Computed values

LDA on r²SCAN+rVV10 geometries gives a (001)-oriented freestanding β-Ga₂O₃ (C2/m) film 6 cation layers thick (indexed on a 12.2 × 3.0 × 5.8 Å cell, bare) (remark: not checked against measurements) a surface energy (mean of both faces) of 1.70 J/m², an energy relative to the bulk β (C2/m) phase of 328.8 meV per cation and a magnitude of the difference between its faces' vacuum levels of 0.00 eV.

ωB97M-V/SMD//B3LYP-D4 predicts that the first transition state in the aqueous cleavage of the Si-O bond of Si((CH2)3NH2)(OH)2-OSiH3 (a cluster model of a low-k film or a silane's monolayer) by HF2⁻ (3 further explicit waters, etchant at 1 mol/L, associative path; at this point: Si-F forms) has a Si-O Wiberg bond order (bond to the leaving group) of 0.63, an intrinsic atomic orbital charge on the central Si of 1.79 e, an intrinsic atomic orbital charge on the leaving O of -1.03 e and a Si-F Wiberg bond order (forming bond) of 0.21.

r²SCAN+rVV10 predicts that HfCl4 adsorbed on bare Mo(110) (1.12 nm² cell) has a change in the cell's dipole moment on adsorption (positive if its positive end points outward) of 0.24 e Å, a change in work function on adsorption of -0.43 eV, a zero-point correction to the adsorption energy of 0.01 eV and a harmonic entropy of adsorption (250 °C, 1 bar) of -176 J/(mol K).

DFT (r2SCAN) gives an O vacancy with added F near the interface of amorphous HfO2 on amorphous InGaZnO4 (1.0 Å into the amorphous InGaZnO4 from interface 1) (remark: one site in one model; includes a wider rearrangement of the stack; a lower structure may be missing; not checked against measurements) a binding energy (positive if bound) relative to a free F atom (Fermi level at the VBM of amorphous InGaZnO4) of 3.04 eV, a binding energy (positive if bound) relative to a free F atom (Fermi level at mid-gap of amorphous InGaZnO4) of 3.80 eV and a binding energy (positive if bound) relative to a free F atom (Fermi level at the CBM of amorphous InGaZnO4) of 4.55 eV.

r²SCAN-D4//ωB97X-D3(BJ) gives the gas-phase dissociative electron attachment e⁻ + BEt3 → BEt2 + C2H5⁻ (remark: not checked against measurements) a thermochemical threshold energy at 0 K of 4.33 eV.

DFT (PBEsol) gives calcium- and germanium-codoped wurtzite AlN, with 16.7% and 16.7% of cation sites occupied, respectively (stress-free, one quasi-random Al32Ca8Ge8N48 cell) (remark: the same calculation in r2SCAN+rVV10 missed its lab check) an optical permittivity perpendicular to c of 5.13 and an optical permittivity along c of 5.29.

r²SCAN + defect scattering theory gives P on Si's site in CoSi (space group P213) (remark: not checked against measurements; only the initial slope, as a whole at.% may add far less; may not be converged with the cell's size) a residual resistivity in the dilute limit of 50.2 μΩ cm per at.%.

ωB97M-V//ωB97X-D3(BJ) predicts that the gas-phase dissociation GaMe2(iBu)⁺ → GaMe(iBu) + CH3⁺ (remark: not checked against measurements) has a dissociation energy at 0 K of 4.94 eV.

transition-state theory on ωB97M-V//r²SCAN+rVV10 with a CCSD(T) cluster correction predicts that the reaction O-MoCl2(OH)2* + H2O → O-MoCl(OH)3* + HCl (co-reactant's ligand exchange; following O-H* + MoCl5 → O-MoCl4* + HCl and then O-MoCl4* + H2O → O-MoCl3(OH)* + HCl and then O-MoCl3(OH)* + H2O → O-MoCl2(OH)2* + HCl; the grafted Mo is bonded to one O of the surface) on α-cristobalite SiO₂(101) with 4.9 single Si-OH groups per nm² (1.63 nm² cell) (remark: r2SCAN+rVV10 missed its lab check on barriers; a lower path may exist; other bonds change too; the products lie above the transition state) has a log10 of the rate constant of crossing the barrier in s⁻¹ (from the adsorbed state, 300 °C) of 5.4 and a log10 of the rate constant of crossing the barrier in s⁻¹ (from the adsorbed state, 400 °C) of 6.4.

DFT (r2SCAN) predicts that a Ga atom (with a share of the trapped electrons; neighbours O at 1.90, 1.90 and 1.92 Å; nearest metal Ga at 2.56 Å; 1.35 Å from the defect) at an O vacancy (charge 0; the missing O was bonded to 4 Ga; nearest metals Ga at 1.3 Å, Ga at 1.6 Å, Ga at 2.3 Å, Ga at 2.3 Å and Ga at 3.4 Å) in a-InGaO (In:Ga = 1:5) (remark: a learned potential made the glass) has a gain of s electrons in the atom's sphere (relative to the same atom without the defect) of 0.15.

transition-state theory on r²SCAN-D4//PBE0-D3(BJ) gives the gas-phase reaction Sn(OiPr)2 → SnH(OiPr) + Me2CO (remark: not checked against measurements; the saddle lies below the separated products) a log10 of the high-pressure rate constant in s⁻¹ (200 °C) of 2.3, a log10 of the high-pressure rate constant in s⁻¹ (300 °C) of 4.2 and a log10 of the high-pressure rate constant in s⁻¹ (400 °C) of 5.6.

r²SCAN+rVV10 gives a surface Si atom (bonded to 3 Si, and to Al of the adsorbate; 0.2 Å below the adsorbate-free surface's top heavy atom) beside reacted AlMe2(OiPr) (split into C4H10AlO (on Si) and CH3 (on Si)) on bare Si(100), with buckled dimers (p(2×2)) (coverage 0.85 per nm²) (remark: other products may be lower) a shortest bond length Si-Si of 2.37 Å, a longest bond length Si-Si of 2.43 Å and a bond length Si-Al (to the adsorbate) of 2.39 Å.